Simulation summary

We ran HSE06 on a complex of a Si-for-Zn substitution and a S-for-O substitution in B4 ZnO (remark: shallow levels aren't counted) and found that its only stable charge is 2 e.